Calculated properties

Yb$_{3}$GdCu$_{8}$ (space group P$\bar{4}$m2) was studied in TM (remark: doubtful: it includes the strain energy of another functional's geometry), where its mixing energy relative to YbCu$_{2}$ and GdCu$_{2}$ in the Fd$\bar{3}$m structure equals -2.698 meV/atom.